formula; space group; case; method; result
CsKS; Pnma, orthorhombic; lattice fixed to that of RbKS; r²SCAN; compression modulus 27 GPa
BiO2; C2/c, monoclinic; -; r²SCAN; harmonic average of the effective mass of holes over crystal directions 2.035 m0